Simulation summary

Cm$_{2}$Zr$_{3}$O$_{9}$ (space group P1, no. 1) by r²SCAN => maximum on-site magnetic moment 6.31 μB, magnetisation μ$_{0M}$ 0.00 T, FM stabilisation energy against the most favourable competing order -12 meV per magnetic atom
MnAs2 (space group C2/m) by r²SCAN (remark: the magnetic order is undecided) => maximum on-site magnetic moment 3.19 μB, magnetisation μ$_{0M}$ 0.00 T, abs((N_↑ − N_↓)/(N_↑ + N_↓)) at E$_{F}$ 0.0 %, FM stabilisation energy against the most favourable competing order -3 meV per magnetic atom